Simulation summary

When Na8TiAs4 (#227) is calculated with r²SCAN, the strongest infrared line is 194 cm-1, the strongest infrared line's intensity is 1427 km/mol, the total infrared intensity is 2041 km/mol and the highest polar longitudinal frequency is 319 cm-1.

When MnScAlS4 (#74) is calculated with r²SCAN and PBEsol+U, the strongest infrared line is 363 cm-1, the strongest infrared line's intensity is 813 km/mol, the total infrared intensity is 4693 km/mol and the highest polar longitudinal frequency is 460 cm-1.